First-principles data

We ran r²SCAN on monoclinic SiGe [C2/c] and found that its directional harmonic mean hole mass ⟨1/m$_{h}$*⟩⁻¹ is 0.159 mₑ. We ran optB88-vdW on WSe3 [P4/ncc] (-1% biaxial strain in the (001) plane) and found that its directional harmonic mean hole mass ⟨1/m$_{h}$*⟩⁻¹ is 3.041 mₑ, its strain energy per atom is 2.487 meV atom⁻¹ and its average of the two in-plane principal stresses (tension taken as positive) is -1.347 GPa. When tetragonal CSi$_{9}$ [I$\bar{4}$] is calculated with GFN1-xTB (tight binding), the directional harmonic mean hole mass ⟨1/m$_{h}$*⟩⁻¹ is 0.529 mₑ, the shear modulus (VRH average) is 54.56 GPa, the Hill Young's modulus E$_{H}$ is 139.4 GPa, the c$_{11}$ is 165.4 GPa and the c$_{12}$ is 66.96 GPa. When orthorhombic Zn$_{2}$MgTe$_{3}$ [Imm2] is calculated with mBJ, the directional harmonic mean hole mass ⟨1/m$_{h}$*⟩⁻¹ is 0.380 mₑ. When triclinic ZrSi$_{2}$GeO$_{8}$ [P$\bar{1}$] is calculated with r²SCAN, the directional harmonic mean hole mass ⟨1/m$_{h}$*⟩⁻¹ is 1.621 mₑ. When orthorhombic TiBaS$_{2}$H$_{2}$ [Pmm2] is calculated with GGA-PBE, the directional harmonic mean hole mass ⟨1/m$_{h}$*⟩⁻¹ is 0.315 mₑ. We ran GGA-PBE on monoclinic Au$_{3}$KS$_{2}$ [C2/m] ((001) plane strained biaxially by -2.25%, remaining dimensions unchanged) (remark: doubtful) and found that its directional harmonic mean hole mass ⟨1/m$_{h}$*⟩⁻¹ is 0.346 mₑ. We ran vdW-DF-cx on Cs2PbGeI6 [Fm-3m] and found that its directional harmonic mean hole mass ⟨1/m$_{h}$*⟩⁻¹ is 0.066 mₑ.